First-principles data

Formula & Case & Theory & Remark & Result \\
\hline
wurtzite Al0.75Sc0.25N with Y on 8.33% of the cation sites & (0001) film at +2% biaxial strain, one quasi-random Al32Sc12Y4N48 cell, uniform polarization reversal through the layered hexagonal structure & HSE06 on r2SCAN+rVV10 geometries & - & calculated E_g (at the transition state) 2.6 eV \\
w-AlN & (0001) film at +1% biaxial strain & HSE06 on r2SCAN+rVV10 geometries & this method missed its lab check & calculated E_g 5.4 eV \\
zinc blende GaN doped with 20.8% B on the cation sites & stress-free, one quasi-random Ga38B10N48 cell & HSE06 on r2SCAN+rVV10 geometries & this method missed its lab check & calculated E_g (counting any defect levels) 3.6 eV \\
tetragonal (P42/nmc) HfO2 with Al on 3.12% of the cation sites, Gd on 3.12% of the cation sites and compensating vacancies on 1.56% of the O sites & stress-free, one quasi-random Hf30AlGdO63 cell & HSE06 hybrid DFT & not checked against measurements; the tetragonal cell is distorted, and is tetragonal only on average; 4f levels left out & calculated E_g (counting any defect levels) 6.1 eV \\
Pca2₁ ZrO2 & (001) film at 0% biaxial strain, uniform polarization reversal with the polar and spacer layers swapping roles & HSE06 on r2SCAN+rVV10 geometries & - & calculated E_g (at the transition state) 5.9 eV \\
wurtzite Al0.67Sc0.33N alloyed with B at 8.33% of the cation sites & stress-free, one quasi-random Al28Sc16B4N48 cell & HSE06 on r2SCAN+rVV10 geometries & this method missed its lab check & calculated E_g (counting any defect levels) 3.6 eV \\
Ca-alloyed BaTiO3 perovskite with 3 Ca on the Ba sublattice per 8 formula units & one quasi-random cell, stress-free, space group Pmm2 & HSE06 on r2SCAN+rVV10 geometries & not checked against measurements & calculated E_g 3.5 eV \\
monoclinic (P21/c) HfO2 with Ti on 6.25% of the cation sites & clamped to the polar phase's (001) plane at +3% biaxial strain, in its own lowest orientation, one quasi-random Hf30Ti2O64 cell & DFT (PBEsol) & not checked against measurements & calculated E_g (counting any defect levels) 3.0 eV \\